{"formula": "Cd₅HgO₆ (cadmium mercury oxide)", "sg": "C2/m", "xc": "HSE06+D3(BJ)", "remark": "doubtful: it includes the strain energy of another functional's geometry", "mixing energy relative to HgO and CdO in the C2/c structure [meV/atom]": 26.36}